Calculated properties

- Cs2EuBr2Cl2 (space group I4/mmm): r2SCAN+rVV10 EFG Vzz (Cl) 1.30 ×10²¹ V/m², EFG asymmetry parameter η at the Cl site 0.87, absolute value of the nuclear quadrupole coupling constant of chlorine 2.57 MHz, position of the highest-frequency peak in the chlorine NQR spectrum 1.44 MHz
- Co2 Zn1 (space group I4/mmm, No. 139): r²SCAN NN Co–Co separation 2.40 Å, closest Co–Zn contact distance 2.57 Å